First-principles data

At the r2SCAN+U level, Fe3O4 (P41) shows a maximum magnetic moment on an individual atom of 3.92 μ_B, a μ_0M of 0.62 T and a ferromagnetic stabilization energy relative to the lowest competing magnetic order of -201 meV per magnetic atom. Experimentally, Fe3O4 (Fd-3m) has an ordered moment of 3.82 μB (single crystal, for Fe, 298 K, A (tetrahedral) site, 1.2% Ti, room temperature uncertain). Experimentally, Fe3O4 (spinel, Fd-3m) has a saturation magnetisation of 0.6 T (298 K). According to r2SCAN+rVV10, the (102) surface of Zn3BeSe4 (I-42m) has an ionization potential of 6.04 eV. At the DFT (r2SCAN) level, HgSiN2 (I-42d) shows a dn_avg/dP of -6.62 10⁻³ per GPa, a maximum stress-optic constant C of 6.43 per TPa, a maximum acousto-optic figure of merit M_2 for longitudinal waves of 9.85 10⁻¹⁵ s³/kg and a largest Brillouin scattering figure of merit n⁷p²/ρv of 456.1 10⁻⁹ m² s/kg. According to r2SCAN+rVV10, Cs2GeICl3 (Pnma) has an E_form of -1.65 eV atom⁻¹. At the r2SCAN+rVV10 level, ZnBeTe2 (R3m) shows a calculated electronic band gap of 2.14 eV. At the PBEsol+DMFT at 600 K, paramagnetic level, CaV2O4 (P2_1/c) (double counting: following, bands: pbesol, kelvin: 600) shows a gap in the paramagnetic DMFT spectral function of 0.8 eV, a maximum persistent local moment μ_loc (one Cartesian component, paramagnetic DMFT) of 1.90 μ_B and a largest instantaneous local magnetic moment along one axis from DMFT of 2.15 μ_B. Experiment gives CaV2O4 (calcium ferrite type, Pnma) an optical gap of 0.07 eV (polycrystal, optical conductivity). According to r2SCAN+U, MnFeO2 (I-42d) has an atomic volume of 12.8 A^3/atom. At the DFT (PBEsol) level, cadmium gallium oxide (R3m) shows an E_form of -1.62 eV atom⁻¹. When CdGa2O4 (Fd-3m) is measured, the formation enthalpy is -1355 kJ/mol (298 K).